Simulation summary

Within rev-vdW-DF2//r2SCAN+rVV10, Mo(C6H6)2 adsorbed on amorphous SiO2 with 4.1 Si-CH3 per nm² (coverage 0.69 per nm², intact) (remark: not checked against measurements; one small patch, and a learned potential made the glass) is found to have an E_ads (negative for stable adsorption) of -0.50 eV. C2H4 adsorbed on H-terminated Si(110), with one H on each top Si atom (adsorbed as the whole molecule, 0.80 per square nanometre) was studied in ωB97M-V//r2SCAN+rVV10 (remark: not checked against measurements; at best metastable, as a reacted form is lower in r2SCAN+rVV10), where its E_ads (negative for stable adsorption) equals -0.19 eV. atomic H adsorbed on fluorinated α-Al2O3(1-102), with 8.2 terminal F and 8.2 bridging F per nm² (adsorbate density 0.82 nm^-2) was studied in ωB97M-V//r2SCAN+rVV10 (remark: not checked against measurements; the surface is metastable, as it has a lower form), where its E_ads (negative for stable adsorption) equals 0.04 eV and its adsorption energy with respect to 1/2 H2(g) equals 2.39 eV. RuO4 on O-precovered Ru(0001) (9.8 O/nm²) (slab cell with a surface area of 1.02 nm²) was studied in optB88-vdW//rev-vdW-DF2 (remark: the same calculation in rev-vdW-DF2 missed its lab check on clean surfaces), where its adsorption energy (negative values indicate binding) equals -2.33 eV. Within rev-vdW-DF2//r2SCAN+rVV10, HNMe2 adsorbed on fluorinated monoclinic HfO2(001), with 7.6 bridging F per nm² (adsorbed as the whole molecule, 0.95 per square nanometre) (remark: not checked against measurements; one of several forms of this termination; the surface is metastable, as it has a lower form) is found to have an E_ads (negative for stable adsorption) of -1.59 eV. Within optB88-vdW//rev-vdW-DF2, MoOCl4 on H-precovered Mo(110) (5.3 H/nm²) (slab cell with a surface area of 1.12 nm²) (remark: the same calculation in rev-vdW-DF2 missed its lab check on clean surfaces; an adsorbed state may be short-lived; it may split as it lands) is found to have an adsorption energy (negative values indicate binding) of -5.77 eV and a shift in adsorption energy vs. the clean surface (positive if weaker) of 0.21 eV. Within r2SCAN+rVV10//rev-vdW-DF2, SiHI3 on Ni/Si-terminated NiSi(111) (remark: the same calculation in rev-vdW-DF2 missed its lab check) is found to have an adsorption energy (negative values indicate binding) of -0.82 eV and a formation energy taking HI(g), SiH4(g) and H2(g) as reference states of -2.92 eV.